Calculated properties

diamond cubic Si (Fd-3m), Sn on Si's site next to Zn on Si's site, charge -1, spin 1/2, about C3v symmetry, nucleus: Si with 1 Zn at 2.33 Å and 3 Si at 2.33 to 2.35 Å, 3.83 Å from the atom with the most spin, mean of 3 alike / PBEsol on HSE06 geometries (remark: the isotropic part lacks core polarization) / isotropic ²⁹Si hyperfine coupling a: -4.97 MHz / axial ²⁹Si hyperfine coupling b (A∥ = a + 2b): -3.33 MHz